First-principles data

| Crystal | System | Method | Remark | Result |
|---|---|---|---|---|
| MoS$_2$ multilayer of 6 layers stacked AbA CaC AbA BcB AbA BcB | site order: bottom to top, uppercase = anion | rev-vdW-DF2 with spin-orbit coupling | not checked against measurements | ΔV (electrostatic potential averaged over atomic sites, layer 2 − layer 1, counted from the bottom) 70.4 mV; ΔV (electrostatic potential averaged over atomic sites, layer 3 − layer 2, counted from the bottom) -62.1 mV; ΔV (electrostatic potential averaged over atomic sites, layer 4 − layer 3, counted from the bottom) -61.6 mV; ΔV (electrostatic potential averaged over atomic sites, layer 5 − layer 4, counted from the bottom) 60.2 mV; ΔV (electrostatic potential averaged over atomic sites, layer 6 − layer 5, counted from the bottom) -70.3 mV |
| 3-layer stack of α-In2Se3 (fourfold side down) in AbBcA CaAbC BcCaB stacking | site order: bottom to top, uppercase = anion | DFT-LDA | not checked against measurements; rough, as the gap is nearly or fully closed | ΔV (electrostatic potential averaged over atomic sites, layer 2 − layer 1, counted from the bottom) -694.1 mV; ΔV (electrostatic potential averaged over atomic sites, layer 3 − layer 2, counted from the bottom) -648.0 mV |
| 3-layer stack of α-In2Se3-type In2S3 (fourfold side up) in AcBbA BaCcB CbAaC stacking | site order: bottom to top, uppercase = anion | DFT-LDA | not checked against measurements; rough, as the gap is nearly or fully closed | ΔV (electrostatic potential averaged over atomic sites, layer 2 − layer 1, counted from the bottom) 752.1 mV; ΔV (electrostatic potential averaged over atomic sites, layer 3 − layer 2, counted from the bottom) 781.4 mV |
| 4-layer GaSe with AbbA CaaC AccA CbbC stacking | site order: bottom to top, uppercase = anion | r2SCAN+rVV10 | not checked against measurements | ΔV (electrostatic potential averaged over atomic sites, layer 2 − layer 1, counted from the bottom) 25.6 mV; areal density of electrons transferred upward from layer 1 to layer 2 -0.72 ×10¹² cm⁻²; ΔV (electrostatic potential averaged over atomic sites, layer 3 − layer 2, counted from the bottom) 0.0 mV; areal density of electrons transferred upward from layer 2 to layer 3 0.00 ×10¹² cm⁻²; ΔV (electrostatic potential averaged over atomic sites, layer 4 − layer 3, counted from the bottom) -25.6 mV; areal density of electrons transferred upward from layer 3 to layer 4 0.72 ×10¹² cm⁻² |
| 5-layer stack of InSe in AbbA BccB CaaC AbbA CaaC stacking | site order: bottom to top, uppercase = anion | optB86b-vdW | not checked against measurements | ΔV (electrostatic potential averaged over atomic sites, layer 2 − layer 1, counted from the bottom) 12.1 mV; ΔV (electrostatic potential averaged over atomic sites, layer 3 − layer 2, counted from the bottom) -4.9 mV; ΔV (electrostatic potential averaged over atomic sites, layer 4 − layer 3, counted from the bottom) -10.5 mV; ΔV (electrostatic potential averaged over atomic sites, layer 5 − layer 4, counted from the bottom) -8.7 mV |